Simulation summary

CuIn (space group P6/mmm, hexagonal) was studied in r2SCAN+rVV10, where its cell volume per atom equals 18.1 Å^3/atom. Co3AlO6 (space group R3, rhombohedral) was studied in DFT-r2SCAN, where its magnetic moment per atom equals 0.40 μ_B/atom. Within DFT-HSE06, BaWO3F2 (space group Ama2, orthorhombic) (remark: without LO-TO splitting) is found to have a highest-frequency Γ mode without LO–TO splitting of 990 cm-1. SrRhSi3 (space group I4mm) was studied in r2SCAN, with independent particles, where its imaginary part of the film's refractive index at 365 nm equals 2.37 and its film RI at 365 nm equals 2.26. Y2Sc4SiS5 (space group C2/m, monoclinic) was studied in DFT-r2SCAN, where its formation energy per atom equals -1.95 eV/atom. HfTa6O12 (space group Imm2, orthorhombic) (wavelength: 555, thickness: 200) was studied in r2SCAN, from the optical spectrum, where its Drude plasma frequency equals 1.81 eV. In the lab, GaN (wurtzite, P63mc) shows a band gap of 3.4 eV (at Γ). Within G₀W₀@r2SCAN, GaN (space group I432, cubic) is found to have a minimum direct G0W0 band gap (r2SCAN starting point) of 2.98 eV and an energy difference between the lowest direct and fundamental quasiparticle gaps (G₀W₀, r²SCAN starting point) of 0.00 eV. Within r2SCAN+rVV10, the (011) surface of Cs2Te2S (space group Pnma) is found to have a valence band maximum below the vacuum level of 3.49 eV. Within DFT-r2SCAN, LiSr4CeCd4As7 (space group R3m, rhombohedral) (non-spin-polarized) is found to have a calculated direct band gap of 0.28 eV. ThTeSe2 (space group Pm) was studied in vdW-DF-cx, where its formation energy per atom equals -1.26 eV/atom. Within DFT-r2SCAN, Ba6Hf5TaO17N (space group Pmmm, orthorhombic) (remark: without LO-TO splitting) is found to have a highest-frequency Γ mode without LO–TO splitting of 780 cm-1. LiY2Mg2AlB12 (space group Pnma, orthorhombic) was studied in DFT-r2SCAN, where its shear modulus μ equals 155 GPa and its Young's modulus E equals 355 GPa. Within DFT-r2SCAN, a (010) slab of Y2WN4 (space group Pnma, orthorhombic) is found to have a valence band maximum below the vacuum level of 3.43 eV. Ca2SnGeTe4 (space group Cmmm, orthorhombic) was studied in r2SCAN+rVV10, where its magnetic moment per atom equals 0.00 μ_B/atom. PaCoGe (space group F-43m, cubic) was studied in DFT-r2SCAN, where its cell volume per atom equals 19.0 Å^3/atom. Within a fit to the RPA's screening (on r2SCAN's bands), Zn2HfSnN4 (space group Pc) is found to have a range-separation parameter of 1.38 Å⁻¹.